When Al dissolved in iridium [Fm$\bar{3}$m] is calculated with r2SCAN (remark: this method missed its lab check on differences between solutes), the equilibrium activation enthalpy of vacancy-assisted diffusion, with its most stable site as the zero of energy is 4.10 eV. When dissolved Ni in Rh [Fm-3m] is calculated with RPBE on r2SCAN geometries (remark: the same calculation in r2SCAN missed its lab check on differences between solutes), the equilibrium activation enthalpy of vacancy-assisted diffusion, with its most stable site as the zero of energy is 3.21 eV.